## SnAu2Ba in R-3m, No. 166, (11-20)-oriented surface, t_film = 11.9 Å
PBEsol results
density of states within about 0.2 eV of the Fermi level: 0.478 states/eV per atom

## Cs2KRbTe6 in Cm
vdW-DF-cx results
volume: 41.3 Å³/atom